MnFe₅CoGe (manganese iron cobalt germanide) (space group P2/m, #10), (100) biaxial strain, ε = +1%
functional: DFT (r2SCAN)
length of lattice vector a: 7.023 Å
cell length b: 4.087 Å
c-axis lattice parameter: 7.159 Å
theoretical density: 8.006 g cm⁻³
average distance from each atom to its closest neighbor: 2.449 Å
minimum first-shell distance around Mn: 2.445 Å